Simulation summary

Compound, Symmetry, Case, Method, Result, observed
rhombohedral Sb₂SnTe₄, R3̄m, -, DFT (r2SCAN), ρ_calc 6.15 g/cm^3; ΔE vs. competing phases 1 meV/atom; cohesive energy of the solid 2.66 eV/atom, "density 6.493 g/cm³ (trigonal, calculated from lattice parameters)"
tetragonal Hg₂Mg₅Rh₄, P4/mmm, -, DFT (r2SCAN), ρ_calc 8.54 g/cm^3; ΔE vs. competing phases 32 meV/atom; cohesive energy of the solid 3.23 eV/atom; N(EF) 0.37 per eV per atom, -
La7Ti8Sb9O48, P3, -, hybrid DFT (HSE06), ρ_calc 5.49 g/cm^3, -
triclinic FeMnO₆Ti₂, P1, -, r²SCAN+U, ρ_calc 4.66 g/cm^3; ΔE vs. competing phases 0 meV/atom, -
CuRu2O6, Immm, -, r²SCAN+U, ρ_calc 6.11 g/cm^3; ΔE vs. competing phases 22 meV/atom, -
rhombohedral BiSb₃Te₆, R3m, -, r²SCAN+D4, ρ_calc 6.60 g/cm^3; ΔE vs. competing phases -2 meV/atom, -
rhombohedral B₂HfO₆Sr, R3̄c, -, r²SCAN+rVV10, ρ_calc 5.29 g/cm^3; ΔE vs. competing phases 5 meV/atom; cohesive energy of the solid 7.07 eV/atom, -
rhombohedral Ni₈PtSc₃, R3m, -, DFT (r2SCAN), ρ_calc 8.50 g/cm^3; ΔE vs. competing phases 3 meV/atom; cohesive energy of the solid 5.07 eV/atom; N(EF) 0.69 per eV per atom, -
monoclinic Mg₂₅Se₂₇Sn, Cm, -, r²SCAN+rVV10, ρ_calc 3.39 g/cm^3; ΔE vs. competing phases 54 meV/atom; cohesive energy of the solid 3.66 eV/atom, -
tetragonal Ag₁₅CuN₃₂P₁₅Ta, I4̄, -, r²SCANh, ρ_calc 6.48 g/cm^3; ΔE vs. competing phases 116 meV/atom, -
hexagonal ordered GaSe₀.₂₅S₀.₇₅, P6₃/mmc, -, r²SCAN+rVV10, ρ_calc 4.21 g/cm^3; ΔE vs. competing phases 4 meV/atom; cohesive energy of the solid 3.75 eV/atom, -
TaS2, P-6c2, -, r²SCAN+rVV10, ρ_calc 6.66 g/cm^3; ΔE vs. competing phases 14 meV/atom; cohesive energy of the solid 6.03 eV/atom; N(EF) 0.58 per eV per atom, TaS2 (hexagonal): density 6.86 g/cm³ (298 K); TaS2 (phase not stated): cohesive energy 5.87 eV per atom
trigonal Ag₁₅Br₁₈GaLi₂, P31m, non-spin-polarized, r²SCAN+D4, ρ_calc 5.36 g/cm^3, -
CaFe2O4-type calcium gallate, -, -, DFT (r2SCAN), ρ_calc 5.61 g/cm^3; ΔE vs. competing phases 0 meV/atom; cohesive energy of the solid 5.16 eV/atom, -
La4RuGaTe2, R-3m, -, DFT (r2SCAN), ρ_calc 6.44 g/cm^3; ΔE vs. competing phases 161 meV/atom; cohesive energy of the solid 4.73 eV/atom; N(EF) 0.32 per eV per atom, -
monoclinic Ba₃GaSe₅, C2/m, -, r²SCAN+rVV10, ρ_calc 5.23 g/cm^3; ΔE vs. competing phases 63 meV/atom; cohesive energy of the solid 4.36 eV/atom, -
tetragonal BeSiTe₂Zr₂, P4̄m2, -, DFT (r2SCAN), ρ_calc 5.76 g/cm^3; ΔE vs. competing phases 353 meV/atom; cohesive energy of the solid 4.64 eV/atom; N(EF) 0.32 per eV per atom, -
Hf3B3Sb2, P-3m1, -, DFT (r2SCAN), ρ_calc 10.51 g/cm^3; ΔE vs. competing phases 148 meV/atom; cohesive energy of the solid 6.04 eV/atom; N(EF) 0.31 per eV per atom, -
monoclinic AlIr₂La₂, C2/c, -, DFT (r2SCAN), ρ_calc 10.23 g/cm^3; ΔE vs. competing phases -23 meV/atom; cohesive energy of the solid 6.02 eV/atom; N(EF) 0.42 per eV per atom, -
cubic Be₁₇O₂₉Sr₁₂, F4̄3m, -, DFT (r2SCAN), ρ_calc 3.59 g/cm^3; ΔE vs. competing phases 6 meV/atom; cohesive energy of the solid 5.87 eV/atom, -
rhombohedral Al₇As₇Ga₆MoNSb₆, R3, -, r²SCAN+rVV10, ρ_calc 4.87 g/cm^3; ΔE vs. competing phases 220 meV/atom; cohesive energy of the solid 3.61 eV/atom, -
orthorhombic GeMnO₄, Cmmm, -, r²SCAN+rVV10, ρ_calc 5.74 g/cm^3; ΔE vs. competing phases 5 meV/atom; cohesive energy of the solid 5.12 eV/atom, -
orthorhombic Br₃InSn, Pnma, -, DFT (r2SCAN), ρ_calc 4.55 g/cm^3; ΔE vs. competing phases 33 meV/atom; cohesive energy of the solid 2.72 eV/atom, -
TiTaW6Hg, P4/nmm, -, DFT (r2SCAN), ρ_calc 16.97 g/cm^3; ΔE vs. competing phases 42 meV/atom; cohesive energy of the solid 6.81 eV/atom; N(EF) 0.52 per eV per atom, -
monoclinic Ce₂O₆Sr₃, C2/m, -, DFT (r2SCAN), ρ_calc 5.31 g/cm^3; ΔE vs. competing phases 100 meV/atom; cohesive energy of the solid 5.95 eV/atom, -
monoclinic Ca₂IrNiO₆, P2₁/c, -, r²SCAN+U, ρ_calc 6.25 g/cm^3; ΔE vs. competing phases -24 meV/atom, -
monoclinic ErRh₃Si₂, C2/m, -, DFT (r2SCAN), ρ_calc 9.41 g/cm^3; N(EF) 0.416 per eV per atom, -
rhombohedral BaLaLiO₆Te, R3, -, DFT (r2SCAN), ρ_calc 6.43 g/cm^3; cohesive energy of the solid 5.20 eV/atom, -
cubic GeIn₄STe₃, Pa3̄, -, r²SCAN+rVV10, ρ_calc 5.93 g/cm^3; ΔE vs. competing phases 24 meV/atom; cohesive energy of the solid 3.23 eV/atom, -
orthorhombic GeIr₃Si₂, Pnma, -, DFT (r2SCAN), ρ_calc 13.41 g/cm^3; ΔE vs. competing phases 2 meV/atom; cohesive energy of the solid 6.37 eV/atom; N(EF) 0.37 per eV per atom, -
PdZr8P4Se8, R-3m, -, DFT (r2SCAN), ρ_calc 5.80 g/cm^3; ΔE vs. competing phases 34 meV/atom; cohesive energy of the solid 5.45 eV/atom; N(EF) 0.37 per eV per atom, -
orthorhombic OSeSr₂, Pmmn, -, DFT (r2SCAN), ρ_calc 4.55 g/cm^3; ΔE vs. competing phases 48 meV/atom; cohesive energy of the solid 4.87 eV/atom, -